KRbH2 (P4/mmm) by PBEsol (remark: doubtful) => conduction-band effective mass 0.41 m0
monoclinic ordered In₀.₅Al₀.₅S₀.₇₅Se₀.₂₅ (Pm, no. 6) by GLLB-SC (remark: doubtful) => conduction-band effective mass 0.43 m0
monoclinic BiCuCl₄ (C2/m, no. 12) by PBE+D3(BJ) => conduction-band effective mass 0.70 m0
orthorhombic NbPb₂ScO₆ (Amm2, no. 38), (001)-plane biaxial strain: -1% by r2SCAN (remark: doubtful) => conduction-band effective mass 1.01 m0
MgSnO2 (Imma), -3.6% uniaxial strain along [010] by LAK => conduction-band effective mass 1.13 m0
PbCd2S3 (Cc), Cc order by PBE => conduction-band effective mass 0.70 m0
BaPbSn2O6 (I4mm) by PBEsol => conduction-band effective mass 0.22 m0
germanium selenide (GeSe), 2D sheet, uniaxial strain of +1.6% in the sheet plane, transverse to the shortest primitive vector, no Poisson relaxation by LAK (remark: doubtful: the k-points may have missed a band edge, or a crossing of bands) => conduction-band effective mass 0.33 m0